First-principles data

Task: estimate the r2SCAN+rVV10//rev-vdW-DF2 result for CH3CH(CH3)OH* → CH3C(CH3)OH* + H* on Mo(110) already carrying 1.7 × 10¹⁴ C6H6/cm² (1.75 nm² of surface per periodic cell) (remark: the same calculation in rev-vdW-DF2 missed its lab check on clean surfaces' barriers; any barrier to entering the layer is left out).
Answer: apparent activation energy relative to the gas-phase reactant 0.03 eV

Q: What does r2SCAN+rVV10//rev-vdW-DF2 give for the cleavage of HCOOH* into COOH* and H* on the (0001) face of ruthenium predosed with 3.1 Me-amd per square nanometre (1.59 nm² cell, Me-amd: N,N'-dimethylacetamidinate) (remark: the same calculation in rev-vdW-DF2 missed its lab check on clean surfaces' barriers; any barrier to entering the layer is left out)?
A: The apparent activation energy relative to the gas-phase reactant is -0.44 eV.

Q: What does rev-vdW-DF2 give for (CH3)2NNH2* dissociation to CH3N(CH2)NH2* + H* on Cl/Rh(111) with 6.0 Cl atoms/nm² (1.01 nm² of surface per periodic cell) (remark: this method missed its lab check on clean surfaces' barriers; any barrier to entering the layer is left out)?
A: The apparent activation energy relative to the gas-phase reactant is -0.86 eV.